Computed values

r²SCAN+SOC predicts that a (100)-oriented surface of Ba2 Cu4 Zn5 in C2/m, monoclinic (15.3 Å film) has a DOS within ~0.2 eV of E_F of 0.451 states/eV per atom. r2SCAN predicts that a (110)-oriented surface of Ge1 Pt1 Rh1 in F-43m, cubic (10.1 Å film) has a DOS within ~0.2 eV of E_F of 0.445 states/eV per atom.